According to DFT (PBE), ordered MgS$_{0.5}$Se$_{0.5}$(11$\bar{2}$0) [R3m] (18.2 Å thick film) has a conduction band minimum below the vacuum level of 3.58 eV. At the HSE06+D3(BJ) level, BiZnK(100) [P4/nmm] (4.7 Å thick film) shows a conduction band minimum below the vacuum level of 2.53 eV. According to hybrid DFT (HSE06), Al$_{2}$NP(11$\bar{2}$0) [R3m] (5.2 Å thick film) has a conduction band minimum below the vacuum level of 4.07 eV. At the SCAN level, Bi$_{3}$SbSe$_{3}$Te$_{3}$(010) [Cm] (4.2 Å thick film) shows a conduction band minimum below the vacuum level of 3.58 eV. At the HSE06@PBE level, a freestanding sheet of BiSbS$_{3}$ [P2$_{1}$/m] (2-layer stack) shows a conduction band minimum below the vacuum level of 4.98 eV. According to DFT (r2SCAN), a (010) thin film of hafnia (film thickness ~8 Å) has a conduction band minimum below the vacuum level of 1.51 eV. According to HSE06@PBE, a freestanding sheet of BiLiBr$_{4}$ [C2/m] (1L) has a conduction band minimum below the vacuum level of 4.20 eV. According to DFT (PBEsol), wurtzite indium(III) antimonide(10$\bar{1}$0) (8.0 Å thick film) has a conduction band minimum below the vacuum level of 3.94 eV. Experimentally, InSb (cubic, F-43m) has an electron affinity of 4.59 eV. According to LAK, potassium bismuth sulfide(11$\bar{2}$0) [R$\bar{3}$m] (6.1 Å thick film) has a conduction band minimum below the vacuum level of 3.35 eV. According to DFT (PBE), ordered Ge$_{0.5}$Sn$_{0.5}$O$_{2}$(010) [Cmmm] (10.0 Å thick film) has a conduction band minimum below the vacuum level of 6.35 eV. According to HSE06@PBE, the TlCsI2 (10-10) surface [#164] (4.5 Å thick film) has a conduction band minimum below the vacuum level of 2.40 eV. At the HSE06@PBE level, GaBN$_{2}$(11$\bar{2}$0) [R3m] (4.3 Å thick film) shows a conduction band minimum below the vacuum level of 3.85 eV. At the hybrid DFT (HSE06) level, ordered SnS$_{0.5}$Se$_{0.5}$(11$\bar{2}$0) [R$\bar{3}$m] (4.1 Å thick film) shows a conduction band minimum below the vacuum level of 3.43 eV. According to DFT (PBE), a freestanding sheet of Sc$_{3}$Sb$_{3}$SeS$_{2}$Te$_{6}$ (remark: doubtful) has a conduction band minimum below the vacuum level of 2.64 eV. According to DFT (PBE), a freestanding sheet of Janus PtSSe (2-layer stack) (remark: doubtful) has a conduction band minimum below the vacuum level of 5.35 eV. According to hybrid DFT (HSE06), the (010) surface of orthorhombic CsPbBr3 [Pnma] (6.8 Å film) has a conduction band minimum below the vacuum level of 2.15 eV. At the DFT-LDA level, AlB$_{2}$N$_{3}$(100) [Imm2] (6.8 Å thick film) shows a conduction band minimum below the vacuum level of 3.67 eV. At the DFT-LDA level, aluminum monoxycarbide(11$\bar{2}$0) [P$\bar{6}$m2] (3.4 Å thick film) shows a conduction band minimum below the vacuum level of 3.55 eV. According to DFT-LDA, GaRbF$_{4}$(100) [I$\bar{4}$m2] (7.4 Å thick film) has a conduction band minimum below the vacuum level of 3.99 eV. According to DFT-LDA, a (110) thin film of aluminum arsenide (film thickness ~12 Å) has a conduction band minimum below the vacuum level of 4.37 eV. According to DFT (PBE), ordered Sn$_{0.5}$Ge$_{0.25}$Si$_{0.25}$(001) [C2/m] (22.5-Å-thick slab passivated with hydrogen) has a conduction band minimum below the vacuum level of 4.27 eV. At the DFT (PBE) level, CuPt-ordered Al$_{0.5}$Ga$_{0.5}$As(11$\bar{2}$0) (12.2 Å thick film) shows a conduction band minimum below the vacuum level of 4.12 eV. According to DFT (PBE), M'-yttrium tantalate(010) (10.8 Å thick film) has a conduction band minimum below the vacuum level of 3.35 eV. At the DFT (PBE) level, the (100) surface of AuPS4 [I-4] (6.6 Å film) shows a conduction band minimum below the vacuum level of 5.12 eV.